| crystal | theory | remark | surface reaction energy ΔE, each adsorbate in its own cell [eV] |
|---|---|---|---|
| the reaction cyclo[C(CH2CO)CHCHCHCH]* → cyclo[C(CH2C)CHCHCHCH]* + O* on Ir(100) | rev-vdW-DF2 | not checked against measurements | 0.01 |
| *SiCl₂I → *SiClI + *Cl on the Co/Si-terminated CoSi₂(110) facet | r2SCAN+rVV10//rev-vdW-DF2 | not checked against measurements | 0.05 |